Simulation summary

Compound; Symmetry; Case; Method; Remark; Work function Φ [eV]
Mg2Y3In; P-3m1; (11-20) surface, 10.6 Å film; r2SCAN+SOC; -; 3.69
triclinic Pd13Si2(100) slab; P-1; film 9.7 angstroms in thickness; WC; -; 4.65
trigonal ZrTiAs2(11-20) slab; P-3m1; film 7.4 angstroms in thickness; DFT-PBEsol; -; 4.21
orthorhombic TaNiB(001) slab; Cmcm; film 7.6 angstroms in thickness; DFT-PBEsol; -; 4.46
hexagonal Y3NiGa3Sn2(10-10) slab; P-62m; film 12.4 angstroms in thickness; DFT (r2SCAN); -; 3.45
orthorhombic Rb2PtTe2(100) slab; Immm; film 4.0 angstroms in thickness; DFT (r2SCAN); -; 3.70
tetragonal MgLa2Y(100) slab; I-4m2; film 9.9 angstroms in thickness; DFT (r2SCAN); -; 2.91
Au4Al; I4/m; (101) surface, 11.6 Å film; hybrid DFT (HSE06); -; 4.83
rhombohedral MgRh2Bi4(10-11) slab; R-3m; film 11.6 angstroms in thickness; DFT-PBEsol; -; 4.08
rhombohedral CaAg2Ga(10-10) slab; R-3m; film 7.8 angstroms in thickness; DFT-PBEsol; -; 3.66
Au2Ag2SnBi; I4mm; (100) surface, 8.3 Å film; hybrid DFT (HSE06); -; 4.22
WMo2O8; -; neutral Mo vacancy in a sheet, 33-atom cell; optPBE-vdW; doubtful: a missing or small moment may come from starting with too little spin, or none; 6.29
tetragonal Ir2CoPt(110) slab; P4mm; film 3.8 angstroms in thickness; vdW-DF-C09; -; 5.23
CaLa2Ir; R-3m; (11-20) surface, 4.1 Å film; DFT-PBEsol; -; 2.83
hexagonal Ba3Ca(11-20) slab; P-6m2; film 6.3 angstroms in thickness; HSEsol; doubtful: a label or description may not fit the structure that was computed; 2.42
β-Mn-type Pd3Ag2S(001) slab; -; film 3.6 angstroms in thickness; DFT-PBEsol; -; 4.63
CaLa2Te3; -; thin film exposing the (10-10) face, thickness ≈ 12 Å, indexed as {211} in the underlying cubic cell; hybrid DFT (HSE06); -; 3.12
Y2IrSi2; -; thin film exposing the (100) face, around 13 Å in thickness, indices relative to the ordered structure's axes, outermost Y exchanged for Sc; hybrid DFT (HSE06); -; 3.89
Ca3IrAl3Si2; -; thin film exposing the (10-10) face, around 12 Å in thickness, indices relative to the ordered structure's axes, outermost Ca exchanged for Ba; HSEsol+SOC; -; 2.17
tetragonal Co8Al(101) slab; I4/mmm; film 9.4 angstroms in thickness; BLYP; -; 3.67
orthorhombic Pd3In(100) slab; Pmmn; film 4.6 angstroms in thickness; hybrid DFT (HSE06); doubtful; 4.69
hexagonal GdPtP(11-20) slab; P-6m2; film 8.2 angstroms in thickness; DFT (r2SCAN); -; 3.85
LaPt2SnP; P4/nmm; (110) surface, 6.7 Å film; HISS; -; 4.11
tetragonal AgCu5(110) slab; P4/mmm; film 7.5 angstroms in thickness; HISS; -; 4.29
Mg2Eu; -; (10-10) film, about 11 Å thick, with Ca for the outermost Eu; hybrid DFT (HSE06); -; 3.05
SrZn; -; (001) film, about 12 Å thick, with Cd for the outermost Zn; optB88-vdW; -; 1.99
tetragonal SrNiGa3(100) slab; I4mm; film 10.7 angstroms in thickness; HSE12s; -; 3.76
YPd6Zn5; Cmmm; (010) surface, 6.2 Å film; SOGGA; -; 4.42
hexagonal Ni3GeTe2; P6_3/mmc; isolated sheet, 2-layer; HSE06+D3(BJ); -; 4.49
VP4; C2/c; (001) surface, 5.4 Å film; hybrid DFT (HSE06); doubtful; 5.26
orthorhombic V11Cr(010) slab; Cmmm; film 18.8 angstroms in thickness; DFT (r2SCAN); -; 4.89
rhombohedral SrNiCuSi(11-20) slab; R3m; film 8.1 angstroms in thickness; DFT (r2SCAN); -; 3.36